Computed values

Compound, Space group, System, Theory, Remark, Result
Ge₂Si₃C₃Sn₂, P3m1, -, PBE, -, DOS near EF (about ±0.2 eV) 0.111 states/eV per atom
WAlN₂, P3m1, -, PBE, -, "DOS near EF (about ±0.2 eV) 0.683 states/eV per atom; mean Fermi velocity ⟨vF⟩ 2.369 10⁵ m/s; isotropically averaged Drude plasma energy 3.357 eV; Drude ħω_p (ab-plane component) 3.133 eV; bare c-axis plasma frequency ωp,c 3.763 eV; (ρλ)_avg over directions 12.00 10⁻¹⁶ Ω m²"
α-Al, -, external pressure of 4.5 GPa, PBE, -, DOS near EF (about ±0.2 eV) 0.373 states/eV per atom; mean Fermi velocity ⟨vF⟩ 14.80 10⁵ m/s
ordered ZrSSe₀.₅Te₀.₅, -, 2D form, PBE, doubtful, DOS near EF (about ±0.2 eV) 0.091 states/eV per atom
Pb2TiNbO6, P4/mmm, -, SCAN, "doubtful: the k-mesh, or the interpolation on it, may be too coarse", DOS near EF (about ±0.2 eV) 0.244 states/eV per atom
Sc₃LuN, Pm-3m, using the Sc₃InN cell parameters, PBEsol, -, DOS near EF (about ±0.2 eV) 1.397 states/eV per atom
Ag₂Br₃, R-3c, -, PBEsol, -, DOS near EF (about ±0.2 eV) 1.001 states/eV per atom
ScVC₂, R-3m, +1.5% equibiaxial strain in (0001), PBEsol, -, DOS near EF (about ±0.2 eV) 0.227 states/eV per atom; mean Fermi velocity ⟨vF⟩ 3.905 10⁵ m/s
TaNb₂CN₂, P-6m2, -, r²SCAN, -, DOS near EF (about ±0.2 eV) 0.391 states/eV per atom
ReRu3, P63/mmc, -, r²SCAN, -, DOS near EF (about ±0.2 eV) 0.617 states/eV per atom
CrC₂, P6/mmm, using the CrB₂ cell parameters, SCAN, -, DOS near EF (about ±0.2 eV) 0.390 states/eV per atom; mean Fermi velocity ⟨vF⟩ 5.359 10⁵ m/s; spin polarisation in the vicinity of the Fermi level 21.43 %; maximum local spin moment 2.513 μ_B
FeGa₂, P4/mmm, -, PBE, -, DOS near EF (about ±0.2 eV) 0.738 states/eV per atom; mean Fermi velocity ⟨vF⟩ 2.971 10⁵ m/s; spin polarisation in the vicinity of the Fermi level -39.23 %; maximum local spin moment 1.943 μ_B
ZrSnTe₄, -, "2D form, uniaxially strained by +2.4% along a shortest lattice vector, transverse dimensions unchanged", PBE, -, "DOS near EF (about ±0.2 eV) 0.323 states/eV per atom; total energy per atom referenced to zero strain 3.833 meV/atom; in-plane uniaxial stress (+ tensile, − compressive) 1.004 N/m"
CdGeAs₄P₂, P-6m2, external pressure of 12 GPa, LAK, -, DOS near EF (about ±0.2 eV) 0.246 states/eV per atom
Au₂CuInSn, P3m1, -3% equibiaxial strain in (11-20), revPBE, -, DOS near EF (about ±0.2 eV) 0.290 states/eV per atom
In2Al2PAs3, R3m, -, PBEsol, -, DOS near EF (about ±0.2 eV) 0.454 states/eV per atom